Simulation summary

Within HSE06 hybrid DFT, the H_i-H_i associate in sinoite (disilicon dinitride oxide) (charge +1, spin 1/2, about C1 symmetry, nucleus: H with 1 H at 1.52 Å, part of the defect and with the most spin) (remark: this charge is never the stable one) is found to have an isotropic ¹H hyperfine coupling a of 1360 MHz, an axial ¹H hyperfine coupling b (A∥ = a + 2b) of 3.97 MHz, a net spin on the atom (in its Voronoi cell) of 0.754 electrons, a net s spin on the atom (in its PAW sphere) of 0.364 electrons and a net p spin on the atom (in its PAW sphere) of 0.001 electrons. Within ωB97M-V//r2SCAN+rVV10, CH2F2 adsorbed on α-cristobalite SiO2(101) with 4.9 × 10¹⁴ single silanols per cm² (undissociated, 0.61 molecules/nm²) (remark: the same calculation in r2SCAN+rVV10 missed its lab check) is found to have an adsorption energy (negative if bound) of -0.35 eV. Within transition-state theory on optB88-vdW//r2SCAN+rVV10, the reaction MoOF4 → MoOF3* + F* at a full inhibitor layer of acetylacetone (enol) (bound by Hacac + NH2* → C5H7O2* + NH3; 3.4 per nm²), less one molecule per cell, on amorphous Si3N4 with 4.3 NH2 and 4.3 NH per nm² (1.16 nm² cell, gas at 10 Pa) (remark: not checked against measurements; an unconfirmed saddle; its edge-sharing tetrahedra may be unusually reactive; one patch of a glass that a learned potential made; other bonds change too; the slab has a lower form; with estimated vibrations) is found to have a log10 of the net rate per site in s⁻¹, ignoring competing reactions (250 °C) of -9.9, a log10 of the net rate per site in s⁻¹, ignoring competing reactions (400 °C) of -8.2 and a log10 of the net rate per site in s⁻¹, ignoring competing reactions (550 °C) of -7.1. the gas-phase dissociation GaBr2 → GaBr + Br was studied in PBE0-D3(BJ)//ωB97X-D3(BJ) (remark: not checked against measurements), where its bond dissociation energy at 0 K equals 1.66 eV. Within r2SCAN+rVV10, GaN, layered hexagonal, buckling suppressed by constraint, cation-site dopants Mg (12.5%) and Zr (12.5%) (stress-free, Ga36Mg6Zr6N48 SQS supercell, one configuration) is found to have an effective coordination number of Ga of 3.7, a mean bond length of Ga of 1.968 Å, an effective coordination number of Zr of 4.4, a mean bond length of Zr of 2.098 Å, an effective coordination number of Mg of 4.3 and a mean bond length of Mg of 2.102 Å. Within scalar-relativistic LDA, an isolated pair of neutral He and Hf atoms (lowest electronic state found, relative to the separate atoms) (remark: not checked against measurements; lacks spin-orbit coupling, which matters here) is found to have an interaction energy (0.6 Å apart) of 137.1 eV, an interaction energy (0.7 Å apart) of 81.48 eV, an interaction energy (0.8 Å apart) of 50.58 eV, an interaction energy (0.9 Å apart) of 32.13 eV, an interaction energy (1 Å apart) of 20.49 eV and an interaction energy (1.1 Å apart) of 12.96 eV. the gas-phase reaction V(iPr)4 → V(iPr)3 + iPr was studied in a collision-limit estimate on ωB97M-V//PBE0-D3(BJ) (remark: not checked against measurements), where its log10 of an upper bound on the high-pressure rate constant in s⁻¹ (200 °C) equals -0.2, its log10 of an upper bound on the high-pressure rate constant in s⁻¹ (300 °C) equals 3.3 and its log10 of an upper bound on the high-pressure rate constant in s⁻¹ (400 °C) equals 5.8. The reaction [C2H5S]* + Hf(NMe2)4 → NMe2* + [C2H5S]Hf(NMe2)3 (Hf(NMe2)4 = tetrakis(dimethylamido)hafnium) at a full inhibitor layer of ethanethiol (bound by EtSH + OH* → C2H5S* + H2O; 3.3 per nm²) on a-HfO2 (6.7 OH/nm²) (in-plane cell area 1.19 nm²) was studied in r2SCAN+rVV10 (remark: not checked against measurements; from a constrained structure, not a true saddle; one patch of a glass that a learned potential made; the products lie above the transition state), where its transition-state energy (relative to the separated reactants) equals -0.18 eV. the gas-phase dissociative electron attachment e⁻ + Al(OAc)3 → Al(OAc)2⁻ (rearranged) + OAc was studied in r2SCAN-D4//ωB97X-D3(BJ) (remark: not checked against measurements), where its thermochemical threshold energy at 0 K equals 4.68 eV. Within r2SCAN+rVV10, the (010) surface of non-polar orthorhombic (Pbcn) Hf0.5Zr0.5O2 (with water at a chemical potential of -1.0 eV from a free molecule's energy at 0 K, lowest termination found) (remark: this method missed its lab check) is found to have a surface energy of 1.17 J/m². Within PBEsol + defect scattering theory, the point defect Ge_Rh in elemental rhodium (Rh) (space group #225) is found to have a residual resistivity in the dilute limit of 3.39 μΩ cm per at.%. Within r2SCAN meta-GGA, fluorine incorporated in place of oxygen in an amorphous oxide of In, Ga and Zn in the atomic ratio 2:2:1 (Fermi level at the conduction-band minimum, relative to ½F2 and ½O2) (remark: a learned potential made the glass; not checked against measurements; some sites trap no further electrons; some of its traps are shallow in r2SCAN, and may ionise in a larger cell) is found to have a standard deviation over sites of the formation energy (charge -1) of 0.45 eV.